Computed values

- lithium yttrium borohydride (LiY(BH4)4) (No. 111): r²SCAN+rVV10 volume 9.4 Å³ per atom
- ThPS (No. 129), (100) slab, ThPS-terminated, with ThPS beneath: r²SCAN surface energy σ 1.06 J m⁻²
- olivine-type Mg2SiS4, N_S, 4c position, (x, y, z) = (0.07, 0.25, 0.74), growth chemical potentials minimizing the defect's E_form: r²SCAN with HSE06 band edges (remark: further charges may be stable) formation energy in the +1 charge state with the Fermi level at the valence band maximum 2.77 eV, formation energy in the 0 charge state with the Fermi level at the valence band maximum 2.88 eV, formation energy in the -1 charge state with the Fermi level at the valence band maximum 3.82 eV
- palladium(II) sulfate (PdSO4) (No. 15), Cl_O, crystallographic site 8f, atomic coordinates (0.01, 0.22, 0.09): r²SCAN with HSE06 band edges number of unpaired spins in charge state +1 0.00, number of unpaired spins in charge state 0 1, number of unpaired spins in charge state -1 0.00
- AgCuIn2Te4 (I-4), (101) surface, ending in Te over In and Te, from the bulk band edges: HSE ionization potential (IP) 5.36 eV
- ordered GeSe0.5S1.5 (No. 8), (20-1) slab, S-terminated, with Se beneath, from the bulk band edges: HSE electron affinity (EA) 4.18 eV
- ordered CdSe0.5S0.5 (No. 156), Vac_Se: HSE (remark: further charges may be stable) E(2+/0) - E_VBM 0.99 eV, E_CBM - E(2+/0) 0.74 eV
- ordered Hg0.25Cd0.75Se (No. 215), In_Cd, Δμ at the growth limit of lowest defect ΔHf: r²SCAN+rVV10 with HSE06 band edges E_form (EF at midgap) -0.44 eV
- ZrFe2Si2 (No. 139), (103) slab, Fe-terminated, with Si beneath: r²SCAN surface relaxation Δz of the outer Fe atoms (relative to the slab center, outward positive) -0.35 Å
- gallium(III) nitride (GaN), N_i-H_i complex: HSE binding energy (isolated defects minus complex) for Fermi level at the valence band maximum -0.48 eV, binding energy (isolated defects minus complex) for Fermi level in the middle of the gap 1.40 eV, binding energy (isolated defects minus complex) for Fermi level at the conduction band minimum 1.94 eV, binding energy (isolated defects minus complex) for neutral pair from neutral constituents 3.27 eV
- stannite Cu2CdSiTe4 (I-42m), P on Si's site, in the growth that favours it most: r²SCAN+rVV10 with HSE06 band edges formation energy in the +1 charge state with the Fermi level at the valence band maximum 1.20 eV, formation energy in the 0 charge state with the Fermi level at the valence band maximum 1.83 eV, formation energy in the -1 charge state with the Fermi level at the valence band maximum 2.85 eV
- ZrNi2P2 (No. 139), (101) slab, P-terminated, with Ni beneath: r²SCAN workfunction 5.16 eV
- Ca2MgPt2 (No. 71), (101) slab, terminated by half a layer of Mg, with Ca beneath: r²SCAN half the trace of the surface stress tensor (tensile positive) 1.5 N/m
- C8H12Li2N2O13 (P21/m), (010) surface, ending in HO2 (out of C2HO2) over 2 H, 2 C (out of C2HO2), O, O, O, 2 C, 3 H, Li2O3N2, 3 H, 2 C, O, O, O and C2HO2: r²SCAN+rVV10 position of filled surface states above the valence band edge 0.31 eV, half the trace of the surface stress tensor (tensile positive) 0.2 N/m
- LaYZn2As2O2 (No. 99), Se_As, Wyckoff site 1a, x = 0, y = 0, z = 0.46: r²SCAN with HSE06 band edges E(+/0) - E_VBM 1.57 eV, E_CBM - E(+/0) 0.01 eV
- MnRuRhSb (No. 216), neutral Vac_Rh, under rhodium-rich conditions: r²SCAN formation energy 0.63 eV
- tetragonal SZO, (110) slab, O-terminated, with Zr2O2 beneath, from the bulk band edges: HSE electron affinity (EA) 1.33 eV
- theta-aluminum oxide, N_O-Mg_Al complex: r²SCAN (remark: Mg_Al–N_O(+3) has rearranged away from the named sites; the host may rearrange around Mg_Al–N_O(+3)) E(3+/2+) - E_VBM -0.33 eV
- beta-Na2ThF6, (10-11) slab, terminated by half a layer of F, with F and NaF beneath: r²SCAN computed surface electronic gap 6.60 eV
- SmTiO3Cl (No. 12), (010) slab, SmTiO3Cl-terminated, with SmTiO3Cl beneath, from the bulk band edges: r²SCAN (remark: 4f levels left out) ionization potential (IP) 6.95 eV
- Cu2GaAlO4 (No. 164), Ga_Cu: r²SCAN with HSE06 band edges (remark: further charges may be stable) E(2+/+) - E_VBM 0.67 eV, E_CBM - E(2+/+) 2.22 eV, E(+/0) - E_VBM 1.36 eV, E_CBM - E(+/0) 1.52 eV
- MgO (Fm-3m), O vacancy: HSE magnetic moment (q = +2) 0 μB, magnetic moment (q = +1) 1 μB, magnetic moment (q = 0) 0 μB
- ordered Ga0.75Al0.25Sb (No. 215), neutral Vac_Al, under aluminum-rich conditions: r²SCAN+rVV10 formation energy of the unrelaxed defect 2.96 eV
- bixbyite indium(III) oxide (No. 206), Si_In-Ga_In complex: HSE binding energy (isolated defects minus complex) for Fermi level at the host's own trapped hole's level 0.57 eV, binding energy (isolated defects minus complex) for Fermi level in the middle of the gap 0.16 eV, binding energy (isolated defects minus complex) for Fermi level at the conduction band minimum 0.16 eV, binding energy (isolated defects minus complex) for neutral pair from neutral constituents 0.16 eV
- orthorhombic zinc monoantimonide, Se_Sb: r²SCAN with HSE06 band edges ZPL energy for hole capture by the -3 charge state 0.33 eV, lattice reorganization energy λ (h⁺ capture, initial q = -3) 0.15 eV, mean energy of the phonons coupled to hole capture by a centre of charge -3 14 meV, lower-bound Huang-Rhys factor for capture of a hole by the defect with charge -3 10.9, classical activation energy for non-radiative capture of a hole by the defect with charge -3 0.05 eV
- Ga5As3S3 (No. 25), F_S, Wyckoff position 1b at (0, 0.5, 0.8): DD-RSH-CAM E(+/-) - E_VBM 1.72 eV, E_CBM - E(+/-) 0.26 eV
- Rb6InP3S14 (No. 15), Cl_S, crystallographic site 8f, atomic coordinates (0.07, 0.05, 0.35): r²SCAN+rVV10 with HSE06 band edges E(+/0) - E_VBM 1.59 eV, E_CBM - E(+/0) 1.47 eV, E(0/-) - E_VBM 1.72 eV, E_CBM - E(0/-) 1.34 eV
- m-hafnia, Li_i: PBE0 metastable E(+/0) - E_VBM 5.83 eV
- CaLa3Au2 (Pmc21), (001) surface, ending in La over 2 Au, La and La: r²SCAN workfunction 2.36 eV
- C6O10N10F2 (No. 14), neutral Vac_F, under fluorine-rich conditions: r²SCAN+rVV10 formation energy of the unrelaxed defect 4.25 eV, change in total magnetic moment 1 μB
- Ba6IrO2 (No. 15): r²SCAN+rVV10 formation enthalpy -1.28 eV per atom
- rock-salt calcium selenide, N_Se: r²SCAN+rVV10 with HSE06 band edges emission FWHM at 300 K for electron capture in charge state 0 0.53 eV